{"compound": "MgRhIn4", "space_group": "I4/mcm", "method": "DFT-r2SCAN", "G [GPa]": 20, "elastic modulus (E) [GPa]": 55}
{"compound": "Hf₃Ge", "space_group": "P4₂/n", "system": "(100) surface plane", "method": "r²SCAN+rVV10", "workfunction [eV]": 3.71}
{"compound": "WO₃", "space_group": "P2₁/c", "system": "copper interstitial defect", "method": "a hydrogen-like model (on r²SCAN's band mass)", "remark": "a hydrogen-like estimate", "donor transition level below the conduction band minimum [eV]": 0.02}
{"compound": "InGeTe3", "space_group": "P-31m", "system": "(10-12) surface", "method": "DFT-r2SCAN", "specific surface energy [J/m2]": 0.15}